Calculated properties

Calculations on W2Co3Mo3 (space group No. 5) with MACE-MPA-0 (machine-learned potential) yield a formation energy of 0.19 eV atom⁻¹.